AlMe2Cl adsorbed on β-Si3N4(10-10) with 4.5 NH2 and 4.5 NH per nm², coverage 0.76 per nm², intact / r2SCAN+rVV10 / adsorbate charge state from Bader charge analysis (net charge, electron gain negative): -0.01 e / ΔE_vac on adsorption: 0.56 eV
O2 adsorbed on Ru(0001) in the presence of 1.3 preadsorbed ethylbenzene molecules per nm², 1.59 nm² cell, PhEt: ethylbenzene / rev-vdW-DF2 (remark: an adsorbed state may be short-lived) / sum of net atomic Bader charges over the adsorbate: -0.97 e / work-function difference between the surface with and without the adsorbate: 0.16 eV / top harmonic vibrational frequency of the adsorbed species: 650 1/cm
HCl adsorbate on the silicon-terminated (111) face of C54-structured TiSi2 already covered by 8.8 additional silicon atoms per square nanometer, cell cross-section 1.36 nm^2 / rev-vdW-DF2 / sum of net atomic Bader charges over the adsorbate: -0.07 e / work-function difference between the surface with and without the adsorbate: 0.18 eV / top harmonic vibrational frequency of the adsorbed species: 2465 1/cm
SiMe3Cl adsorbed on fluorinated monoclinic ZrO2(-111), with 18.0 F per nm², undissociated, 0.75 molecules/nm² / r2SCAN+rVV10 (remark: the surface is metastable, as it has a lower form; a bond of the surface opens) / adsorbate charge state from Bader charge analysis (net charge, electron gain negative): 0.09 e / ΔE_vac on adsorption: -0.74 eV
OH on O-precovered Rh(111) (11.9 O/nm²), cell cross-section 1.01 nm^2 / rev-vdW-DF2 / sum of net atomic Bader charges over the adsorbate: -0.34 e / work-function difference between the surface with and without the adsorbate: -0.32 eV / top harmonic vibrational frequency of the adsorbed species: 3533 1/cm
atomic Cl adsorbed on Al-terminated RuAl(100) precovered with 20.5 O per nm², 1.07 nm² cell / rev-vdW-DF2 (remark: the surface itself rearranges; the layer rearranges into a lower form than its reference; may include a further rebuilding of the surface) / sum of net atomic Bader charges over the adsorbate: -0.79 e / work-function difference between the surface with and without the adsorbate: 0.13 eV / top harmonic vibrational frequency of the adsorbed species: 290 1/cm
PEt3 adsorbed on α-cristobalite SiO2(101) with 4.9 single silanols per nm², undissociated, 0.61 molecules/nm² / r2SCAN+rVV10 / adsorbate charge state from Bader charge analysis (net charge, electron gain negative): 0.12 e / ΔE_vac on adsorption: -0.49 eV
Mo(CH2CHCH2)(CO)/Mo(110) / rev-vdW-DF2 / sum of net atomic Bader charges over the adsorbate: -1.54 e / adsorbate-induced work function change, one adsorbate per 1.12 nm²: -0.42 eV / top harmonic vibrational frequency of the adsorbed species: 3046 1/cm
SiI/TiSi(210) (Si termination, lattice parameters b < c < a) / rev-vdW-DF2 / sum of net atomic Bader charges over the adsorbate: -0.57 e / adsorbate-induced work function change, one adsorbate per 0.97 nm²: 0.18 eV / top harmonic vibrational frequency of the adsorbed species: 273 1/cm
CH3C(CH2)CH2/Cu(111) / rev-vdW-DF2 / sum of net atomic Bader charges over the adsorbate: -0.21 e / adsorbate-induced work function change, one adsorbate per 0.9 nm²: -0.76 eV / top harmonic vibrational frequency of the adsorbed species: 3078 1/cm
EtSH adsorbed on fluorinated α-Al2O3(0001), with 15.3 bridging F per nm², undissociated, 0.73 molecules/nm² / r2SCAN+rVV10 / adsorbate charge state from Bader charge analysis (net charge, electron gain negative): 0.02 e / ΔE_vac on adsorption: 0.12 eV
AlBrCl(ads) on Al3Ta(110) with Al termination / rev-vdW-DF2 / sum of net atomic Bader charges over the adsorbate: -0.43 e / adsorbate-induced work function change, one adsorbate per 1.4 nm²: 0.23 eV / top harmonic vibrational frequency of the adsorbed species: 415 1/cm
SiF(ads) on NiSi2(111) with Si termination / rev-vdW-DF2 / sum of net atomic Bader charges over the adsorbate: -0.01 e / adsorbate-induced work function change, one adsorbate per 1.15 nm²: 0.21 eV / top harmonic vibrational frequency of the adsorbed species: 792 1/cm
ZnEt2 adsorbed on hydroxylated monoclinic HfO2(-111), with 2.3 terminal OH and 2.3 bridging OH per nm², undissociated, 0.76 molecules/nm² / r2SCAN+rVV10 / adsorbate charge state from Bader charge analysis (net charge, electron gain negative): 0.05 e / ΔE_vac on adsorption: -0.19 eV
H2S on (2×1) Si0.5Ge0.5(100) with the dimer dangling bonds saturated by hydrogen, one H per dimer atom, undissociated, 0.82 molecules/nm² / r2SCAN+rVV10 (remark: one random arrangement of the alloy) / adsorbate charge state from Bader charge analysis (net charge, electron gain negative): -0.01 e / ΔE_vac on adsorption: -0.02 eV
CCHCHCHCC/Ir(211) / rev-vdW-DF2 / sum of net atomic Bader charges over the adsorbate: -0.87 e / adsorbate-induced work function change, one adsorbate per 1.09 nm²: -0.71 eV / top harmonic vibrational frequency of the adsorbed species: 3057 1/cm
SiH adsorbed on Ru/Si-terminated CsCl-type RuSi(110) / rev-vdW-DF2 / sum of net atomic Bader charges over the adsorbate: 0.42 e / adsorbate-induced work function change, one adsorbate per 0.97 nm²: -0.25 eV / top harmonic vibrational frequency of the adsorbed species: 2070 1/cm
Ti(CH3)(NH2)Cl3 adsorbate on the N/Ti-terminated TiN(100) facet / rev-vdW-DF2 / sum of net atomic Bader charges over the adsorbate: -1.05 e / adsorbate-induced work function change, one adsorbate per 1.07 nm²: 1.41 eV / top harmonic vibrational frequency of the adsorbed species: 3448 1/cm
Si-terminated (10-11) slab of hexagonal MoSi2 with adsorbed cyclic CH(SiH2)CHCHCHCH / rev-vdW-DF2 / sum of net atomic Bader charges over the adsorbate: -1.20 e / adsorbate-induced work function change, one adsorbate per 1.07 nm²: -0.65 eV / top harmonic vibrational frequency of the adsorbed species: 3116 1/cm
Ni(acac)2 adsorbed on Ni/Si-terminated NiSi(111) precovered with 1.3 acac per nm², 1.54 nm² cell, acac: acetylacetonate / rev-vdW-DF2 / sum of net atomic Bader charges over the adsorbate: -2.65 e / work-function difference between the surface with and without the adsorbate: -0.88 eV / top harmonic vibrational frequency of the adsorbed species: 3069 1/cm
ring-C6 adsorbed on Al/Ni-terminated NiAl(110), ring-C6: a ring of bare carbon atoms / rev-vdW-DF2 / sum of net atomic Bader charges over the adsorbate: -3.20 e / adsorbate-induced work function change, one adsorbate per 0.94 nm²: 0.23 eV / top harmonic vibrational frequency of the adsorbed species: 1185 1/cm
HF/β-Mo2N(001) (clean surface), undissociated, 0.69 molecules/nm² / r2SCAN+rVV10 (remark: the surface is metastable, as it has a lower form) / adsorbate charge state from Bader charge analysis (net charge, electron gain negative): -0.16 e / ΔΦ_ads: 0.10 eV
MoO2Cl2 adsorbed on hydroxylated bixbyite In2O3(111), with 3.4 bridging OH per nm², coverage 0.56 per nm², intact / r2SCAN+rVV10 (remark: a bond of the surface opens) / adsorbate charge state from Bader charge analysis (net charge, electron gain negative): -0.43 e / ΔE_vac on adsorption: 0.87 eV
3-hexyne adsorbed on bare Cu2O(111), coverage 0.81 per nm², intact / r2SCAN+rVV10 (remark: the surface is metastable, as it has a lower form; a bond of the surface opens) / adsorbate charge state from Bader charge analysis (net charge, electron gain negative): 0.23 e / ΔE_vac on adsorption: -0.59 eV
acetylacetone (enol) adsorbed on GaN(0001), with NH2 on three in four of the top Ga atoms and NH3 on the rest, undissociated, 0.95 molecules/nm² / r2SCAN+rVV10 (remark: the slab has an unscreened polarization field) / adsorbate charge state from Bader charge analysis (net charge, electron gain negative): -0.02 e / ΔE_vac on adsorption: -0.29 eV
XeF2 adsorbed on hydroxylated bixbyite Y2O3(111), with 3.1 bridging OH per nm², coverage 0.52 per nm², intact / r2SCAN+rVV10 (remark: at best metastable, as a reacted form is lower in r2SCAN+rVV10) / adsorbate charge state from Bader charge analysis (net charge, electron gain negative): -0.11 e / ΔE_vac on adsorption: 0.00 eV
CH on the γ-TiAl(110) surface terminated by Al / rev-vdW-DF2 / sum of net atomic Bader charges over the adsorbate: -1.84 e / adsorbate-induced work function change, one adsorbate per 1.37 nm²: -0.11 eV / top harmonic vibrational frequency of the adsorbed species: 2930 1/cm
TiI4 on a clean germanium (100) surface, p(2×2) reconstruction with asymmetric (buckled) dimers, undissociated, 0.78 molecules/nm² / r2SCAN+rVV10 (remark: the gap nearly closes, so it's sensitive to the cell and method) / adsorbate charge state from Bader charge analysis (net charge, electron gain negative): -0.08 e / ΔE_vac on adsorption: 0.00 eV
SiMe3(OMe) adsorbed on Si(100)-(2×1), with one OH and one H on each dimer, and every OH on the same side of the row, undissociated, 0.85 molecules/nm² / r2SCAN+rVV10 / adsorbate charge state from Bader charge analysis (net charge, electron gain negative): 0.05 e / ΔE_vac on adsorption: -0.69 eV
BF3 adsorbed at the bare (100) face of cubic TaN, distorted, undissociated, 0.65 molecules/nm² / r2SCAN+rVV10 (remark: the thin slab distorts; the surface is metastable, as it has a lower form) / adsorbate charge state from Bader charge analysis (net charge, electron gain negative): -0.06 e / ΔΦ_ads: 0.46 eV
atomic Br adsorbed on bare Co(0001), coverage 1.19 per nm² / r2SCAN+rVV10 / adsorbate charge state from Bader charge analysis (net charge, electron gain negative): -0.46 e / ΔΦ_ads: -0.12 eV / absolute value of the Hirshfeld magnetic moment on the adsorbate: 0.09 μ_B
dmap adsorbed on Al-terminated θ-CuAl2(001) precovered with 10.9 O per nm², 1.46 nm² cell, dmap: 1-dimethylamino-2-propoxide / rev-vdW-DF2 (remark: the surface itself rearranges; the layer rearranges into a lower form than its reference; the layer has a lower arrangement that the search missed; may include a further rebuilding of the surface) / sum of net atomic Bader charges over the adsorbate: -0.87 e / work-function difference between the surface with and without the adsorbate: -1.25 eV / top harmonic vibrational frequency of the adsorbed species: 3073 1/cm